DFT results

formula  space group  case  theory  electronic DOS in a window of about ±0.2 eV centered on the Fermi energy [states/eV per atom]
MgAu2Ga  P63/mmc  +1.5% biaxial strain in the (11-20) plane  r2SCAN+rVV10  0.206
monoclinic TaHf2ScC4  P2/m, no. 10  -  BEEF-vdW  0.153